DFT results

1. MnP-type PdSi [Pnma], (110) surface, 5.8 Å film: rev-vdW-DF2 theoretical VBM–CBM gap 0.00 eV; vs expt.: bulk PdSi (B31, Pnma): band gap 0 eV (a metal, no gap)
2. TaMoS4 [Pc]: DFT-LDA near-Fermi-level density of states (DOS, window half-width ≈ 0.4 eV) 0.463 states/eV per atom
3. Au4Ga3Sn3 [P3m1], Cd substituting for Ga (site 1 of 3), 8.33% Cd: SCAN+rVV10 near-Fermi-level density of states (DOS, window half-width ≈ 0.4 eV) 0.333 states/eV per atom
4. A15 Cr3Rh, ruthenium at the rhodium position (Ru_Rh), 1 in 8: optB88-vdW (remark: doubtful: it includes the strain energy of another functional's geometry) substitution energy E_sub 0.01 eV